DFT results

[PET-OMat-S (machine-learned potential)] Ti2Nb3N5 in P-6m2: energy of formation = -1.3 eV per atom
[SevenNet-l3i5 (machine-learned potential)] Sr2HfZrO6 in Pmma: energy of formation = -3.3 eV per atom
[rVV10] Sn4Ge4Se7Te in Pm: energy of formation = -0.3 eV per atom
[LAK] alpha-magnesium sulphate (remark: doubtful: it includes the strain energy of another functional's geometry): energy of formation = -2.2 eV per atom [experiment: formation enthalpy -1284.9 kJ/mol (298 K)]
[PBE] Sc4AlN5 in R-3m: energy of formation = -1.7 eV per atom
[r²SCAN] CaSc2Si2 in P4mm (remark: doubtful: it includes the strain energy of another functional's geometry): energy of formation = -0.3 eV per atom
[PBEsol] BaZrPt4 in F-43m: energy of formation = -0.5 eV per atom
[PBE] SnC7 in R3: energy of formation = 1.4 eV per atom